Relaxed structures from a DFT study of an N vacancy near the interface of HfO2 on GaN(0001)

They can include metastable forms and reference structures, such as a clean host or a free molecule. Learned potentials proposed many of the starting structures, and made any amorphous part.

A periodic cell (Ga75H4Hf36N74O73, charge +2, net moment 1 μB), relaxed in HSE06:
262
Lattice="11.4785 0 0 -0.4415 11.47 0 0.3635 -0.1144 23.3649" pbc="T T T"
N 6.744 0.434 0.082
N 0.642 1.696 0.101
N 8.989 2.652 0.123
N 5.807 3.416 0.114
N 11.119 4.733 0.095
N 10.3 7.888 0.069
N 1.006 10.31 0.072
N 2.651 3.977 0.248
N 8.078 5.638 0.22
N 4.932 6.44 0.199
O 1.908 7.104 0.21
N 7.03 8.645 0.178
N 4.197 9.382 0.209
N 3.688 1.013 0.286
N 9.368 10.974 0.285
Ga 0.539 8.529 0.71
Ga 8.844 9.112 0.699
Ga 2.828 10.632 0.726
Ga 8.506 0.884 0.786
Ga 10.752 2.966 0.842
Ga 7.557 3.811 0.812
Ga 4.442 4.612 0.756
Ga 1.359 5.286 0.833
Ga 9.907 6.11 0.783
Ga 5.877 10.087 0.833
Ga 0.136 0.001 0.944
Ga 5.419 1.664 0.864
Ga 3.661 7.685 0.947
Ga 2.319 2.213 0.963
Ga 6.695 6.886 0.959
N 8.505 0.79 2.741
N 9.828 6.114 2.735
N 0.555 8.426 2.678
N 8.925 9.163 2.692
N 2.766 10.701 2.724
N 0.104 -0.008 2.836
N 5.408 1.561 2.791
N 10.726 3.035 2.79
N 7.614 3.84 2.766
N 4.491 4.606 2.75
N 1.407 5.368 2.767
N 3.614 7.655 2.842
N 5.866 9.995 2.786
N 2.307 2.269 2.865
N 6.721 6.879 2.853
Ga 6.748 0.294 3.418
Ga 3.653 0.992 3.427
Ga 8.942 2.56 3.412
Ga 5.833 3.355 3.406
Ga 2.745 4.088 3.413
Ga 11.132 4.835 3.417
Ga 8.071 5.61 3.429
Ga 4.939 6.361 3.443
Ga 1.836 7.147 3.418
Ga 10.258 7.914 3.359
Ga 7.175 8.693 3.407
Ga 4.095 9.461 3.408
Ga 1.018 10.183 3.404
Ga 9.35 10.939 3.392
Ga 0.539 1.774 3.482
N 10.254 7.9 5.327
N 9.367 10.942 5.344
N 6.74 0.256 5.359
N 3.639 1.002 5.365
N 0.532 1.777 5.408
N 8.94 2.544 5.369
N 5.841 3.324 5.354
N 2.739 4.082 5.365
N 11.131 4.837 5.37
N 8.056 5.61 5.375
N 4.948 6.375 5.38
N 1.847 7.134 5.365
N 7.17 8.667 5.357
N 4.08 9.428 5.358
N 0.987 10.179 5.355
Ga 0.093 -0.02 5.993
Ga 8.502 0.751 5.999
Ga 5.41 1.525 5.969
Ga 2.313 2.286 5.986
Ga 10.696 3.061 6.033
Ga 7.612 3.82 5.99
Ga 4.51 4.59 5.991
Ga 1.414 5.35 6.011
Ga 9.82 6.124 6.006
Ga 6.719 6.888 6
Ga 3.618 7.648 5.998
Ga 0.525 8.402 6.008
Ga 8.93 9.165 6.005
Ga 5.845 9.937 5.991
Ga 2.752 10.689 5.999
N 11.571 -0.011 7.944
N 5.412 1.5 7.905
N 2.312 2.278 7.931
N 7.615 3.806 7.942
N 4.514 4.58 7.933
N 5.832 9.916 7.939
N 2.742 10.682 7.944
N 8.501 0.73 7.952
N 10.705 3.057 8.006
N 1.413 5.342 7.976
N 9.811 6.113 7.967
N 6.705 6.881 7.958
N 3.607 7.633 7.958
N 0.516 8.39 7.966
N 8.925 9.161 7.962
Ga 3.649 1.004 8.531
Ga 5.831 3.281 8.519
Ga 2.756 4.057 8.548
Ga 6.721 0.221 8.56
Ga 0.565 1.755 8.587
Ga 8.924 2.511 8.563
Ga 11.128 4.858 8.632
Ga 8.033 5.606 8.565
Ga 4.934 6.363 8.586
Ga 1.847 7.129 8.603
Ga 10.227 7.892 8.636
Ga 7.158 8.665 8.615
Ga 4.072 9.413 8.583
Ga 0.968 10.184 8.562
Ga 9.386 10.93 8.617
N 5.829 3.252 10.447
N 6.725 0.198 10.505
N 3.669 1.001 10.46
N 8.922 2.485 10.542
N 2.784 4.034 10.494
N 8.002 5.591 10.514
N 4.05 9.411 10.543
N 0.955 10.186 10.501
N 0.594 1.759 10.573
N 11.134 4.861 10.647
N 4.899 6.353 10.557
N 1.82 7.113 10.592
N 10.213 7.884 10.598
N 7.142 8.669 10.571
N 9.408 10.929 10.581
Ga 10.704 3.033 11.045
Ga 7.568 3.788 10.999
Ga 8.47 0.662 11.112
Ga 5.427 1.485 11.137
Ga 2.399 2.261 11.118
Ga 4.549 4.527 11.112
Ga 1.495 5.281 11.143
Ga 6.688 6.889 11.129
Ga 0.493 8.438 11.129
Ga 2.726 10.71 11.065
Ga 11.601 -0.029 11.239
Ga 3.584 7.652 11.184
Ga 5.797 9.931 11.222
Ga 9.725 6.123 11.271
Ga 8.9 9.159 11.322
O 5.407 1.236 12.947
O 10.621 2.802 12.909
O 7.501 3.661 12.868
H 8.851 9.272 12.882
O 2.488 11.007 12.855
O 8.337 0.597 13.04
O 2.538 2.342 13.036
O 4.803 4.209 12.951
O 2.091 5.253 12.982
O 9.271 6.248 13.043
O 6.399 6.855 12.977
O 0.652 8.588 13.02
O 0.339 0.067 13.129
O 3.392 7.851 13.081
O 5.677 9.905 13.088
Hf 8.821 2.466 13.8
Hf 1.542 7.012 13.94
Hf 0.71 1.921 13.952
Hf 3.933 0.794 14.11
Hf 6.456 5.068 14.061
Hf 5.122 7.988 14.174
Hf 1.221 10.177 14.333
Hf 3.375 4.337 14.36
Hf 6.872 11.019 14.493
O 4.703 6.021 14.625
O 11.442 5.96 14.703
O 8.892 4.095 14.97
Hf 9.419 6.202 14.971
O 6.787 8.982 14.963
O 3.075 10.45 15.147
O 1.825 0.791 15.198
O 1.493 3.382 15.2
O 7.742 1.705 15.438
O 10.455 1.849 15.356
O 5.61 0.309 15.471
O 4.024 2.441 15.494
O 2.413 5.859 15.509
O 1.451 8.256 15.531
O 7.41 6.262 15.553
O 5.933 4.057 15.749
O 11.312 10.142 15.801
O 8.528 10.714 15.848
O 4.247 8.363 16.124
O 9.652 7.929 16.202
Hf 0.681 4.899 16.361
Hf 10.656 0.14 16.608
Hf 6.095 2.14 16.562
Hf 7.788 8.813 16.647
Hf 9.312 3.166 16.789
O 9.94 5.225 16.77
Hf 4.201 10.382 16.829
Hf 2.495 2.09 16.946
Hf 2.934 7.153 17.044
Hf -0.046 8.556 17.195
O 6.224 10.123 17.16
Hf 6.553 5.425 17.38
O 4.507 5.784 17.353
O 7.503 3.406 17.483
O 2.292 4.139 17.466
O 0.683 6.546 17.525
O 3.454 0.38 17.673
O 0.798 1.323 17.722
O 11.252 3.684 17.757
O 6.826 7.455 17.863
O 9.682 1.412 17.98
O 1.928 8.851 17.982
O 10.581 10.222 18.16
O 5.973 0.898 18.256
O 3.908 2.662 18.477
O 8.17 9.496 18.653
Hf 10.283 5.545 18.808
O 8.322 5.754 18.759
O 4.35 9.79 18.835
Hf 3.69 4.676 18.9
O 5.802 4.59 19.125
O 3.073 6.77 19.134
O 10.319 7.606 19.071
Hf 11.134 2.195 19.186
Hf 6.343 10.494 19.161
Hf 4.247 0.987 19.616
O 9.769 3.691 19.617
Hf 7.876 7.546 19.664
Hf 2.826 8.897 19.791
Hf 9.602 10.394 19.928
O 1.889 4.642 20.208
O 8.317 0.091 20.362
O 11.23 0.564 20.397
O 6.382 8.822 20.382
O 2.446 10.763 20.471
O 5.71 -0.054 20.712
O 5.448 2.367 20.796
O 2.545 1.737 20.903
O 1.288 7.704 20.861
O 10.165 5.834 21.01
O 9.007 8.709 20.998
Hf 6.116 4.309 21.058
O 4.187 4.926 21.067
O 6.893 6.38 21.145
O 11.247 9.809 21.092
O 11.442 2.928 21.191
O 7.881 3.218 21.276
Hf 2.653 6.29 21.308
Hf 10.808 7.795 21.269
O 3.921 7.914 21.265
Hf 1.383 -0.023 21.546
Hf 7.051 1.241 21.477
Hf 9.789 3.905 21.664
Hf 1.806 3.409 21.812
Hf 5.772 7.953 22.057
H 4.05 1.032 22.643
H 8.238 5.798 22.618
H 9.788 10.893 22.638

A periodic cell (Ga75H4Hf36N74O73, charge +1), relaxed in HSE06:
262
Lattice="11.4785 0 0 -0.4415 11.47 0 0.3635 -0.1144 23.3649" pbc="T T T"
N 6.704 0.445 0.101
N 8.895 2.592 0.087
N 5.752 3.441 0.088
N 4.752 6.469 0.105
N 10.33 7.888 0.107
N 0.993 10.311 0.108
N 0.563 1.613 0.176
N 7.003 8.658 0.203
N 4.169 9.401 0.209
N 3.653 1.013 0.325
N 2.599 3.934 0.256
N 10.821 4.69 0.273
N 7.96 5.679 0.27
N 9.321 10.945 0.329
Ga 1.164 5.169 0.699
Ga 8.843 9.088 0.727
Ga 8.458 0.848 0.818
Ga 7.518 3.818 0.798
Ga 4.351 4.624 0.759
Ga 0.666 8.467 0.757
Ga 2.798 10.638 0.757
Ga 5.373 1.675 0.861
Ga 10.665 2.881 0.863
Ga 9.787 6.158 0.865
Ga 3.37 7.711 0.882
Ga 5.835 10.11 0.863
Ga 2.242 2.185 0.961
Ga 6.566 6.894 0.955
Ga -0.347 11.397 0.998
N 4.437 4.611 2.741
N 1.33 5.367 2.688
N 0.494 8.431 2.747
N 8.871 9.155 2.721
N 8.455 0.779 2.77
N 5.363 1.569 2.794
N 10.66 3.004 2.817
N 7.562 3.838 2.762
N 9.744 6.141 2.805
N 6.636 6.881 2.847
N 3.555 7.656 2.823
N 5.815 9.998 2.804
N 2.722 10.7 2.753
N 2.249 2.264 2.873
N -0.388 11.436 2.888
Ga 6.694 0.297 3.434
Ga 3.606 0.998 3.429
Ga 8.881 2.554 3.43
Ga 5.78 3.361 3.403
Ga 2.672 4.095 3.375
Ga 11.064 4.829 3.387
Ga 7.993 5.614 3.44
Ga 4.859 6.373 3.435
Ga 1.78 7.132 3.401
Ga 10.21 7.925 3.402
Ga 7.12 8.687 3.414
Ga 4.042 9.442 3.407
Ga 0.978 10.172 3.441
Ga 9.298 10.928 3.421
Ga 0.486 1.759 3.494
N 2.689 4.084 5.344
N 6.694 0.253 5.373
N 3.599 1.003 5.371
N 0.487 1.771 5.423
N 8.887 2.542 5.385
N 5.794 3.324 5.354
N 11.083 4.832 5.359
N 7.998 5.608 5.386
N 4.899 6.373 5.379
N 1.802 7.121 5.363
N 10.206 7.902 5.366
N 7.125 8.661 5.367
N 4.038 9.42 5.364
N 0.95 10.176 5.39
N 9.318 10.937 5.371
Ga 11.528 -0.025 6.006
Ga 8.456 0.749 6.014
Ga 5.369 1.527 5.975
Ga 2.27 2.287 5.977
Ga 10.65 3.059 6.032
Ga 7.562 3.82 6
Ga 4.46 4.589 5.982
Ga 1.365 5.344 6.005
Ga 9.771 6.117 6.005
Ga 6.666 6.885 6.011
Ga 3.57 7.642 5.998
Ga 0.487 8.393 6.016
Ga 8.882 9.161 6.028
Ga 5.801 9.931 5.997
Ga 2.719 10.687 6.003
N 5.385 1.5 7.912
N 2.278 2.275 7.924
N 7.58 3.805 7.95
N 4.482 4.577 7.927
N 5.801 9.912 7.946
N 2.716 10.677 7.948
N 11.534 -0.016 7.955
N 8.467 0.728 7.965
N 10.667 3.053 8.008
N 1.376 5.337 7.973
N 9.772 6.106 7.971
N 6.67 6.878 7.971
N 3.574 7.629 7.962
N 0.483 8.384 7.974
N 8.887 9.159 7.983
Ga 3.618 1.003 8.523
Ga 5.801 3.283 8.526
Ga 2.724 4.053 8.539
Ga 6.692 0.215 8.571
Ga 0.531 1.753 8.583
Ga 8.887 2.51 8.575
Ga 11.091 4.853 8.632
Ga 7.999 5.6 8.579
Ga 4.901 6.357 8.591
Ga 1.816 7.123 8.603
Ga 10.193 7.885 8.64
Ga 7.122 8.662 8.633
Ga 4.045 9.409 8.589
Ga 0.938 10.18 8.557
Ga 9.351 10.929 8.633
N 3.65 0.997 10.447
N 6.71 0.189 10.514
N 5.814 3.254 10.454
N 2.764 4.031 10.478
N 7.98 5.583 10.53
N 4.036 9.408 10.548
N 0.937 10.184 10.491
N 0.568 1.754 10.565
N 8.891 2.481 10.552
N 11.107 4.854 10.645
N 4.88 6.348 10.563
N 1.801 7.112 10.591
N 10.189 7.879 10.601
N 7.116 8.665 10.588
N 9.381 10.928 10.597
Ga 10.676 3.025 11.044
Ga 7.546 3.783 11.043
Ga 8.448 0.663 11.146
Ga 5.408 1.482 11.12
Ga 2.377 2.256 11.1
Ga 4.524 4.522 11.118
Ga 1.471 5.274 11.126
Ga 6.668 6.882 11.143
Ga 0.47 8.439 11.117
Ga 2.707 10.706 11.055
Ga 11.582 -0.037 11.236
Ga 3.568 7.649 11.187
Ga 9.704 6.118 11.284
Ga 8.878 9.154 11.333
Ga 5.778 9.931 11.255
O 2.504 10.991 12.845
O 5.431 1.232 12.922
O 10.606 2.773 12.9
O 7.51 3.667 12.919
O 4.797 4.207 12.948
O 2.079 5.261 12.94
H 8.843 9.258 12.892
O 2.529 2.324 12.994
O 6.411 6.858 12.994
O 0.646 8.606 12.998
O 0.347 0.035 13.117
O 8.339 0.597 13.078
O 9.269 6.241 13.058
O 3.409 7.851 13.081
O 5.683 9.898 13.125
Hf 0.699 1.895 13.919
Hf 8.83 2.468 13.864
Hf 1.547 7.025 13.89
Hf 3.977 0.771 14.086
Hf 6.425 5.07 14.1
Hf 5.153 8.006 14.178
Hf 3.34 4.316 14.337
Hf 1.245 10.167 14.332
O 4.706 6.015 14.628
Hf 6.93 11.036 14.575
O 11.443 5.978 14.685
O 9.011 4.082 15.019
Hf 9.425 6.189 14.99
O 6.83 8.989 15.001
O 1.447 3.41 15.074
O 3.119 10.433 15.133
O 1.888 0.802 15.164
O 10.496 1.809 15.351
O 4.042 2.455 15.365
O 2.42 5.894 15.429
O 5.64 0.323 15.517
O 7.773 1.716 15.504
O 1.466 8.272 15.481
O 7.427 6.254 15.572
O 5.983 4.067 15.814
O -0.104 10.174 15.829
O 8.576 10.73 15.902
O 4.293 8.339 16.123
O 9.709 7.945 16.217
Hf 0.697 4.903 16.291
Hf 10.746 0.198 16.699
Hf 6.089 2.174 16.665
Hf 7.86 8.851 16.685
Hf 2.574 2.036 16.841
O 9.933 5.29 16.835
Hf 4.247 10.34 16.816
Hf 9.37 3.121 16.868
Hf 2.978 7.084 17.007
O 2.474 4.117 17.173
Hf 0.009 8.556 17.169
O 6.262 10.111 17.193
Hf 6.634 5.445 17.437
O 4.583 5.827 17.356
O 0.794 6.549 17.457
O 3.549 0.381 17.645
O 7.548 3.436 17.562
O 11.302 3.662 17.632
O 0.916 1.31 17.684
O 6.92 7.481 17.913
O 2.091 8.842 17.903
O 9.831 1.456 18.021
O 4.266 2.619 18.177
O 10.699 10.217 18.206
O 6.16 0.911 18.338
O 8.256 9.551 18.689
Hf 3.735 4.509 18.751
Hf 10.306 5.603 18.82
O 8.358 5.773 18.876
O 4.417 9.972 18.89
O 2.952 6.488 19.125
O 10.511 7.617 19.069
O 5.801 4.699 19.201
Hf 6.453 10.558 19.188
Hf 11.567 2.423 19.269
Hf 4.4 0.967 19.604
O 1.869 3.587 19.568
O 10.041 3.74 19.691
Hf 2.802 9.119 19.742
Hf 7.901 7.591 19.756
Hf 9.716 10.494 19.948
O 8.41 0.156 20.428
O 11.385 0.677 20.367
O 2.39 10.876 20.386
O 6.475 8.914 20.452
O 5.554 2.413 20.735
O 5.803 0.001 20.771
O 1.429 7.899 20.79
O 3.888 4.651 20.937
O 9.13 8.722 20.982
O 2.843 1.628 21.142
Hf 6.138 4.334 21.12
O 10.165 5.913 21.058
Hf 2.888 6.484 21.123
O 4.018 8.123 21.084
O 6.814 6.446 21.177
O 11.261 9.9 21.183
O 7.918 3.399 21.274
Hf 10.934 7.826 21.305
O 11.65 3.001 21.381
Hf 7.151 1.321 21.517
Hf 2.126 3.454 21.605
Hf 1.407 0.067 21.652
Hf 9.943 3.966 21.745
O 1.549 5.466 22.063
Hf 5.772 8.077 22.118
H 8.194 5.804 22.648
H 3.983 1.026 22.679
H 9.766 10.853 22.683

A periodic cell (Ga75H4Hf36N74O73, charge +1), relaxed in HSE06:
262
Lattice="11.4785 0 0 -0.4415 11.47 0 0.3635 -0.1144 23.3649" pbc="T T T"
N 6.719 0.462 0.086
N 8.93 2.645 0.103
N 5.757 3.466 0.084
N 4.792 6.475 0.133
N 10.311 7.9 0.102
N 0.999 10.313 0.117
N 0.588 1.654 0.174
N 2.572 4.036 0.199
N 10.931 4.753 0.236
N 7.005 8.674 0.198
N 4.154 9.401 0.212
N 3.658 1.049 0.329
N 7.985 5.693 0.277
N 9.336 10.973 0.317
Ga 8.84 9.112 0.712
Ga 8.479 0.885 0.803
Ga 5.388 1.695 0.847
Ga 7.53 3.841 0.796
Ga 4.361 4.646 0.753
Ga 1.216 5.251 0.822
Ga 0.592 8.498 0.756
Ga 5.838 10.117 0.85
Ga 2.801 10.663 0.761
Ga 2.254 2.246 0.944
Ga 10.702 2.939 0.851
Ga 9.811 6.163 0.855
Ga 3.421 7.69 0.89
Ga 6.598 6.912 0.955
Ga -0.335 11.44 0.987
N 4.44 4.623 2.739
N 0.505 8.441 2.737
N 8.881 9.173 2.713
N 8.465 0.798 2.757
N 5.375 1.584 2.783
N 10.673 3.033 2.811
N 7.568 3.854 2.761
N 1.345 5.376 2.766
N 9.759 6.148 2.8
N 6.649 6.897 2.849
N 3.556 7.668 2.823
N 5.821 10.013 2.794
N 2.729 10.718 2.752
N 0.064 -0.011 2.878
N 2.264 2.296 2.859
Ga 6.704 0.312 3.423
Ga 3.616 1.019 3.417
Ga 8.893 2.571 3.421
Ga 5.79 3.374 3.4
Ga 2.693 4.106 3.411
Ga 11.066 4.842 3.42
Ga 8.003 5.628 3.439
Ga 4.872 6.385 3.434
Ga 1.789 7.154 3.426
Ga 10.212 7.936 3.399
Ga 7.129 8.705 3.41
Ga 4.05 9.46 3.403
Ga 0.984 10.192 3.434
Ga 9.307 10.946 3.412
Ga 0.498 1.783 3.485
N 6.701 0.265 5.364
N 3.606 1.016 5.362
N 0.496 1.785 5.415
N 8.897 2.553 5.378
N 5.802 3.336 5.35
N 2.701 4.094 5.365
N 11.088 4.844 5.379
N 8.007 5.62 5.385
N 4.906 6.384 5.377
N 1.809 7.138 5.377
N 10.213 7.913 5.362
N 7.132 8.674 5.363
N 4.046 9.431 5.359
N 0.955 10.188 5.382
N 9.326 10.95 5.363
Ga 11.534 -0.011 6.001
Ga 8.462 0.761 6.009
Ga 5.376 1.537 5.97
Ga 2.278 2.294 5.983
Ga 10.656 3.067 6.037
Ga 7.571 3.83 5.998
Ga 4.474 4.601 5.99
Ga 1.372 5.356 6.016
Ga 9.775 6.131 6.014
Ga 6.675 6.898 6.01
Ga 3.58 7.655 6.004
Ga 0.491 8.408 6.021
Ga 8.888 9.175 6.025
Ga 5.809 9.944 5.995
Ga 2.725 10.699 5.997
N 5.39 1.507 7.907
N 2.284 2.281 7.926
N 7.587 3.812 7.947
N 4.49 4.585 7.931
N 5.807 9.92 7.943
N 2.721 10.685 7.941
N 11.539 -0.007 7.95
N 8.472 0.735 7.96
N 10.672 3.059 8.009
N 1.381 5.344 7.979
N 9.777 6.115 7.976
N 6.676 6.886 7.969
N 3.581 7.637 7.963
N 0.487 8.392 7.976
N 8.892 9.167 7.98
Ga 3.625 1.009 8.523
Ga 5.808 3.288 8.527
Ga 2.732 4.059 8.541
Ga 6.697 0.223 8.571
Ga 0.536 1.759 8.587
Ga 8.892 2.515 8.577
Ga 11.095 4.859 8.636
Ga 8.003 5.607 8.581
Ga 4.908 6.366 8.595
Ga 1.821 7.131 8.605
Ga 10.196 7.894 8.643
Ga 7.127 8.67 8.634
Ga 4.051 9.418 8.59
Ga 0.944 10.189 8.556
Ga 9.355 10.937 8.632
N 3.653 1 10.445
N 6.712 0.192 10.514
N 5.818 3.257 10.451
N 2.771 4.034 10.477
N 7.983 5.585 10.531
N 4.04 9.411 10.546
N 0.942 10.188 10.488
N 0.571 1.758 10.565
N 8.895 2.482 10.551
N 11.11 4.856 10.647
N 4.885 6.352 10.562
N 1.804 7.114 10.589
N 10.192 7.882 10.603
N 7.12 8.669 10.588
N 9.384 10.931 10.595
Ga 7.55 3.784 11.044
Ga 5.409 1.487 11.124
Ga 2.382 2.26 11.101
Ga 10.679 3.027 11.051
Ga 4.53 4.526 11.118
Ga 1.476 5.275 11.125
Ga 6.672 6.885 11.147
Ga 0.475 8.442 11.117
Ga 2.712 10.711 11.056
Ga 11.586 -0.035 11.233
Ga 8.448 0.664 11.15
Ga 3.572 7.652 11.185
Ga 9.706 6.12 11.287
Ga 8.881 9.158 11.334
Ga 5.78 9.935 11.26
O 2.513 10.987 12.845
O 5.419 1.24 12.923
O 10.605 2.768 12.903
O 7.511 3.656 12.914
O 4.809 4.208 12.947
O 2.085 5.253 12.936
H 8.848 9.261 12.893
O 2.529 2.33 12.989
O 6.412 6.85 12.995
O 0.65 8.6 12.994
O 0.351 0.028 13.111
O 8.33 0.586 13.081
O 9.262 6.238 13.06
O 3.407 7.841 13.078
O 5.678 9.895 13.126
Hf 0.702 1.884 13.919
Hf 8.826 2.45 13.867
Hf 1.549 7.015 13.888
Hf 3.979 0.765 14.1
Hf 6.442 5.062 14.103
Hf 5.146 7.991 14.182
Hf 3.349 4.304 14.333
Hf 1.251 10.159 14.326
O 4.718 6.003 14.636
Hf 6.927 11.017 14.589
O 11.445 5.963 14.67
O 8.976 4.081 15.017
Hf 9.432 6.176 14.991
O 6.82 8.964 14.991
O 1.91 0.794 15.148
O 1.462 3.391 15.078
O 3.123 10.413 15.135
O 10.485 1.792 15.335
O 4.035 2.452 15.375
O 2.425 5.88 15.418
O 5.633 0.318 15.525
O 7.781 1.703 15.516
O 1.463 8.26 15.478
O 7.435 6.272 15.592
O 5.999 4.057 15.809
O -0.106 10.162 15.81
O 8.561 10.684 15.89
O 4.285 8.316 16.13
O 9.712 7.917 16.236
Hf 0.699 4.879 16.277
Hf 10.719 0.162 16.678
Hf 6.075 2.163 16.683
Hf 7.835 8.783 16.681
O 9.965 5.259 16.818
Hf 4.239 10.321 16.821
Hf 2.561 2.035 16.859
Hf 9.36 3.104 16.859
Hf 2.982 7.046 17.016
O 2.473 4.126 17.187
Hf 0.028 8.544 17.16
O 6.259 10.089 17.17
Hf 6.628 5.428 17.439
O 4.575 5.792 17.368
O 0.799 6.518 17.449
O 0.888 1.243 17.614
O 7.545 3.421 17.574
O 11.319 3.605 17.587
O 3.544 0.377 17.662
O 6.866 7.463 17.938
O 2.095 8.803 17.913
O 9.815 1.434 18.011
O 4.322 2.616 18.137
O 10.682 10.182 18.18
O 6.164 0.878 18.345
O 8.248 9.499 18.674
Hf 3.741 4.473 18.767
Hf 10.336 5.612 18.795
O 8.382 5.788 18.804
O 4.424 9.93 18.882
O 10.618 7.609 19.087
Hf 11.542 2.345 19.215
O 5.805 4.689 19.215
O 2.958 6.473 19.156
Hf 6.449 10.519 19.166
O 1.917 3.305 19.498
Hf 4.389 0.945 19.611
O 10.07 3.762 19.652
Hf 7.881 7.543 19.777
Hf 2.826 9.045 19.755
Hf 9.712 10.438 19.932
O 11.424 0.59 20.298
O 8.418 0.117 20.409
O 2.397 10.822 20.37
O 6.475 8.896 20.458
O 5.559 2.385 20.729
O 5.797 -0.033 20.762
O 3.868 4.6 20.943
O 1.458 7.941 20.891
O 10.001 5.935 21.041
O 9.125 8.681 20.96
Hf 6.135 4.3 21.13
O 4.027 8.047 21.086
O 2.866 1.57 21.186
Hf 2.823 6.396 21.154
O 6.799 6.416 21.186
O 11.232 9.86 21.209
O 11.571 2.861 21.344
O 7.93 3.368 21.258
Hf 10.941 7.784 21.279
O 1.275 5.311 21.438
Hf 7.153 1.279 21.48
Hf 1.422 0.02 21.615
Hf 2.024 3.401 21.57
Hf 9.947 3.968 21.689
Hf 5.756 8.058 22.105
H 3.965 1.055 22.681
H 8.236 5.81 22.652
H 9.786 10.872 22.671
